First-principles data

clean (100) surface of MgO, surface Mg atom (bonded to 4 O, and to F of the adsorbate; 0.1 Å below the adsorbate-free surface's top heavy atom; one of 2 alike) beside the adsorbed product of the step WF6 → WF5* + F*, at a coverage of 0.71/nm²
functional: r2SCAN+rVV10
remark: the product may have lower forms
length of the shortest magnesium–oxygen bond: 2.00 angstrom
longest Mg–O bond length: 2.07 angstrom
interatomic distance of the Mg-F bond (substrate to adsorbate): 2.15 angstrom

amorphous In-Ga oxide (In:Ga = 2:1), O atom (bonded to 2 In and 1 Ga; 2.72 Å from the defect) at an O vacancy holding one H (charge +1; as H on metal; the missing O was bonded to 2 In and 2 Ga; nearest metals In at 1.9 Å, Ga at 2.0 Å, In at 2.1 Å, Ga at 2.9 Å and Ga at 3.6 Å)
functional: DFT-r2SCAN
remark: not checked against measurements; a learned potential made the glass; includes a lasting rearrangement of the glass; without the cell's charged background, about 0.2 eV higher per unit of positive charge; with the core hole its sign may differ
O 1s XPS binding energy shift (initial-state approximation) referenced to the mean of all O sites in the defect-free film: -0.30 eV
defect-induced initial-state shift in the O 1s binding energy of the same atom: -0.10 eV

layered hexagonal ZnO (layers constrained to be planar) doped with 4.17% Li on the cation sublattice and charge-compensated by 2.08% vacancies on the O sublattice, cell and ions relaxed to zero stress, single Zn46Li2O47 SQS cell
functional: DFT-r2SCAN
remark: not checked against measurements
relative energy (wurtzite phase = 0): 98.1 meV per formula unit

CaO bulk phase (Fm-3m), etch reaction CaO(s) + 2 Htfac(g) → Ca(tfac)2(g) + H2O(g) (tfac = trifluoroacetylacetonate)
functional: RPBE//r2SCAN+rVV10
remark: only r2SCAN+rVV10 has a lab check's verdict
overall reaction energy per removed atom: -0.62 eV

reaction Ir(acac)(CO)2* + O* → Ir(CO)2* + CH3C(O)2CHC(CH3)O* on Ir(111) precovered with 7.4 O per nm², 1.61 nm² cell, acac: acetylacetonate
functional: harmonic transition-state theory on optB88-vdW//rev-vdW-DF2
remark: the same calculation in rev-vdW-DF2 missed its lab check on clean surfaces' barriers; the barrier may be far too high, as the path may not begin at the reactant's lowest pose; the barrier may be too low, as DFT didn't follow the whole path; DFT didn't follow the whole path; may be too fast, as any rise to the separated fragments isn't counted
log₁₀(k1/s⁻¹), forward step, per site with θ = 1 for each adsorbed reactant, T = 200 °C: -16.3
log₁₀(k1/s⁻¹), forward step, per site with θ = 1 for each adsorbed reactant, T = 300 °C: -11.3
log₁₀(k1/s⁻¹), forward step, per site with θ = 1 for each adsorbed reactant, T = 400 °C: -7.8

gas-phase protolysis Cu(P(CH3)3)Cp + CH3OH → Cu(P(CH3)3)(CH3O) + CpH
functional: transition-state theory with Eckart tunneling on PBE0-D3(BJ)//ωB97X-D3(BJ)
remark: the same calculation in ωB97M-V missed its lab check on rates
common logarithm of the high-pressure limiting rate coefficient in cm³ molecule⁻¹ s⁻¹ at 100 °C: -21.9
common logarithm of the high-pressure limiting rate coefficient in cm³ molecule⁻¹ s⁻¹ at 200 °C: -20.4
common logarithm of the high-pressure limiting rate coefficient in cm³ molecule⁻¹ s⁻¹ at 300 °C: -19.4
common logarithm of the high-pressure limiting rate coefficient in cm³ molecule⁻¹ s⁻¹ at 400 °C: -18.6

bare GaN(10-10), reaction ZnEt2 → ZnEt* + Et* (dissociative adsorption), 0.99 nm² cell
functional: r2SCAN+rVV10
zero-point energy correction to ΔE_rxn (separated reactants → product): 0.04 eV

the gas-phase ion-pair formation e⁻ + AsMe2(NEtMe) → AsMe(NEtMe)⁺ + CH3⁻ + e⁻
functional: CCSD(T)//ωB97X-D3(BJ)
remark: not checked against measurements
0 K thermochemical threshold energy: 8.77 eV